First-principles data

Formula, Case, Theory, Remark, Core-level Sn 3d binding-energy shift (relative to Sn on Hf's site at charge 0) [eV]
monoclinic hafnium oxide, "interstitial O paired with a substitutional Sn impurity at the Hf site, charge 0, on the O site with 3 Hf at 2.04 to 2.14 Å, atom: Sn with 7 O at 2.04 to 2.23 Å, part of the defect", PBEsol ΔSCF on r²SCAN geometries, "such values missed their lab check, which had only other elements", 0.14